At the r²SCAN+SOC level, Au4AgSb (Cmmm, no. 65) (remark: doubtful: it includes the strain energy of another functional's geometry) shows a formation energy from the elements of 0.1 eV/atom.